formula	space group	case	theory	surface energy [J/m²]
Sc$_{3}$CuO	Cmcm, #63	(110) surface, 12.5 Å slab	MACE-MPA-0 (machine-learned potential)	1.37